DFT results

| Crystal | Case | Functional | Result |
|---|---|---|---|
| 4H-SiC | O-on-C substitution, 4H, hexagonal C site, charge state +1, 1 unpaired electron | DFT (r2SCAN) | O self-force constant along the softest principal axis 7.0 eV/Å²; on-site force constant of O along the intermediate principal axis 13.2 eV/Å²; maximum principal value of the onsite force-constant tensor Φ_ii of the oxygen atom 14.1 eV/Å² |
| cubic GaAs | O at an interstitial site, charge state -2 | hybrid DFT (HSE06) | isotropic on-site force constant of O 9.6 eV/Å² |